the (1 0 0) Ta3Mo surface (Pmma) (4.6 Å thick layer) was studied in optPBE-vdW, where its density of states within about 0.2 eV of the Fermi level equals 1.267 states/eV per atom.

U3Ru2RhSn3 (P-6) was studied in DFT (LDA), where its magnetic moment equals 0.50 μB per atom.